DFT results

Within DFT-r2SCAN, a (010) surface slab of GaIn2Mg3 (film thickness ca. 14 Å, Miller indices {110} in the underlying tetragonal lattice, Pb substitution at the outermost Ga positions) is found to have an electron work function of 3.80 eV.